formula, space group, functional, remark, result
VRuAs, Pnma, r2SCAN, -, net magnetic moment 0.0 μB/atom
Cs2GdHoSe4, P-3m1, r2SCAN+rVV10, -, hole mass (in the ab plane) 0.65 m_e
LaNi2B2, C2/c, r2SCAN, -, colour CIELAB (L*) 76; colour CIELAB (a*) -1; colour CIELAB (b*) 2; colour CIELAB (C*) 3
Fr2TlEuF6, Fm-3m, HSE06, -, calculated least direct gap 3.19 eV
Ag2AuSnTe4, I-42m, r2SCAN+rVV10, -, elastic constant (C11) 57.7 GPa; elastic constant (C12) 46.0 GPa; elastic constant (C13) 47.0 GPa; elastic constant (C33) 59.7 GPa; elastic constant (C44) 16.2 GPa; elastic constant (C66) 14.5 GPa
NbHSeS, R3m, r2SCAN+rVV10, -, mean Bader basin volume (Nb) 11.3 Å³; mean Bader basin volume (H) 4.2 Å³; mean Bader basin volume (Se) 25.2 Å³; mean Bader basin volume (S) 23.5 Å³
SrAg2Se2, R-3m, r2SCAN, elastically unstable, density 6.36 g/cm³
(NH4)2SO3·H2O, P2_1/c, r2SCAN+rVV10, -, nearest neighbours (H–O) 0.98 Å; nearest neighbours (N–H) 1.03 Å; nearest neighbours (S–O) 1.53 Å
Zr2VPtN, P4/mmm, r2SCAN, -, plasma frequency 2.92 eV; rms Fermi velocity 5.94 ×10⁵ m/s; resistivity times mean free path 37.2 ×10⁻¹⁶ Ω m²; lowest plasma frequency 1.16 eV; highest plasma frequency 3.48 eV; resistivity times mean free path along best axis 26.8 ×10⁻¹⁶ Ω m²
CaYZn2, Fm-3m, r2SCAN, -, shear modulus 34.3 GPa; Young's modulus 84.2 GPa; Poisson ratio 0.23; density 4.66 g/cm³; hydrostatic bulk modulus 51.5 GPa; universal anisotropy index 0.55
CsNaPdBi2, Cmcm, r2SCAN+rVV10, -, "electrons per atom (filled shells, Bi 6p) 3.7; band centre from the valence band top (filled shells, Bi 6p) -1.86 eV"
PtC10N2H8Cl4, P-1, r2SCAN+rVV10, -, mean Bader charge (N) -1.27 e; mean Bader charge (H) 0.12 e; mean Bader charge (Pt) 0.71 e; mean Bader charge (C) 0.23 e; mean Bader charge (Cl) -0.37 e